Computed values

formula, space group, system, theory, remark, result, experiment
B2 RuAl, -, "Pt substituting for Ru, 1 in every 16 substituted", GGA-PBE, -, substitutional energy -1.3 eV, -
rock salt NaH, -, "Al substituting for Na, 1 in every 16 substituted", HSE06@PBE, -, calculated width of the largest electronic gap close to EF 2.179 eV; calculated ε(lowest unoccupied) − ε(highest occupied) 2.179 eV, -
(100) LiSbTe2 surface, P-421m, 7.3 Å slab, rev-vdW-DF2, -, E_vac − E_VBM 5.2 eV, -
(100) α-PbO2-type GeO2 surface, -, 4.4 Å slab, PBE+D3, -, electron affinity χ 5.9 eV, -
MnPS3, C2/m, "two-dimensional crystal, number of layers: 1", LDA, not the ground state, magnetic moment per atom 1.0 μB/atom, -
alpha-MnTe, P63/mmc, "neutral N interstitial, simulation box of 36 atoms", GGA-PBEsol, -, density of states within about 0.4 eV of the Fermi energy 0.259 states/eV per atom; DOS spin polarization near EF 12.35 %; cell spin magnetic moment 0.102 μ_B; maximum local spin moment 4.115 μ_B, -
MgPb4Se3Te2, Cm, -, mBJ, doubtful, electron band mass 0.26 mₑ, -
(11-20) InGaPSb surface, R3m, 4.2 Å slab, HSE06+D3(BJ), -, calculated minimum direct band gap 2.307 eV, -
HfTiS2Se2, Pm, "two-dimensional crystal, number of layers: 1", PBE+D3(BJ), -, average nearest-neighbor distance 2.494 angstrom; distance between the outermost atomic planes 3.199 angstrom; a 3.556 angstrom; unit-cell parameter b 6.157 angstrom, -
NbMoS2Se2, P3m1, "neutral Se vacancy (next to 3 Nb), simulation box of 24 atoms", r²SCAN+D3(BJ), -, mean outward relaxation of the nearest neighbours around the defect 0.148 angstrom; maximum change in position of a host atom 0.373 angstrom, -
Si4GeC3, P-43m, "N substituting for Ge, N doping level: 25%", GGA-PBE, -, a 4.592 angstrom; average distance from the dopant site to its 4 nearest neighbors 1.939 angstrom; change in cell volume per atom -5.752 %, -
(100) MoGaAs surface, I4mm, 4.9 Å slab, GGA-PBEsol, -, average nearest-neighbor distance 2.520 angstrom; separation of the film's two opposite outermost atomic planes 4.121 angstrom; minimum distance between any two atoms 2.291 angstrom, -
Mg3In2SiO8, P1, "Br substituting for O (site 3 of 8), 1 in 16", optB86b-vdW, -, calculated width of the largest electronic gap close to EF 1.435 eV; calculated ε(lowest unoccupied) − ε(highest occupied) 0.000 eV, -
SnGe4S7Se3, -, two-dimensional crystal, PET-OMat-S (machine-learned potential), -, mixing enthalpy ΔH_mix with respect to Sn5S7Se3 and Ge5S7Se3 in the same 2D structure 11.07 meV/atom, -
CdCu3O4, P3m1, "neutral O vacancy (site 3 of 4), simulation box of 32 atoms", GGA-PBE, -, mean outward relaxation of the nearest neighbours around the defect 0.377 angstrom; maximum change in position of a host atom 0.391 angstrom, -
211 MAX phase V2AlC, -, "B substituting for C, 1 in every 8 substituted", PET-MAD-S 1.6 (machine-learned potential), -, substitutional energy 0.9 eV, -
CdIn, Cmmm, -, PET-MAD-S 1.6 (machine-learned potential), -, average volume per atom 24 Å^3/atom, -
TaZrTe4, P2/m, -, PBE+D3(BJ), -, density of states within about 0.4 eV of the Fermi energy 0.506 states/eV per atom, -
Zr2PbSiO8, I-4m2, -, GGA-PBEsol, doubtful, harmonic mean of the directional hole effective masses 1.495 mₑ, -
NaZnAs, P4/nmm, "Te substituting for As, +2.25% equibiaxial strain parallel to (001), Te doping level 25%", LDA (VWN), -, calculated width of the largest electronic gap close to EF 0.459 eV; calculated ε(lowest unoccupied) − ε(highest occupied) 0.000 eV, -
KLi4NbO5, P-1, -, PW91, doubtful: it includes the strain energy of another functional's geometry, formation energy -2.3 eV atom⁻¹, -
W3Ta3B2P2, Amm2, -, TPSS, -, density of states within about 0.4 eV of the Fermi energy 0.507 states/eV per atom, -
WC-type NbN, P-6m2, "Zr substituting for Nb, 1 in every 18 substituted", r²SCAN, -, a 2.962 angstrom; c-axis length 2.878 angstrom; average distance from the dopant site to its 6 nearest neighbors 2.273 angstrom; change in cell volume per atom 0.656 %, -
(001) Zr2Ag surface, I4/mmm, 11.9 Å slab, PW91, doubtful: it includes the strain energy of another functional's geometry, specific surface energy 2.2 J m⁻², -
(11-20) PbCdSeTe surface, R3m, 6.4 Å slab, GGA-PBEsol, -, calculated minimum direct band gap 1.831 eV, -
(110) NbC surface, F-43m, 6.8 Å slab, GGA-PBE, -, specific surface energy 1.9 J m⁻², NbC (Fm-3m): mean surface energy 2.35 J/m²
SiGe7, R3, -, rVV10, -, density of states within about 0.4 eV of the Fermi energy 0.203 states/eV per atom, -
B6AsP2Sb3, P31m, -, HSE, -, calculated electronic band gap 0.9 eV, -
LaBi2, Cmce, "Zr substituting for La, 1 in every 8 substituted", GGA-PBEsol, -, density of states within about 0.4 eV of the Fermi energy 0.414 states/eV per atom, -
(11-20) Cu2GaAlO4 surface, P-3m1, 7.3 Å slab, SevenNet-l3i5 (machine-learned potential), -, specific surface energy 1.0 J m⁻², -
Hf2TiVO8, P1, "neutral O vacancy (next to 2 Hf and 1 V), 36-atom cell", HSE, doubtful, calculated width of the largest electronic gap close to EF 1.059 eV, -
SnSSe, P3m1, -, optB88-vdW, -, formation energy -0.4 eV atom⁻¹, -